{"formula": "Σ5 (001) twist grain boundary in bcc W", "xc": "DFT-r2SCAN", "shortest W–W interatomic distance [Å]": 2.59}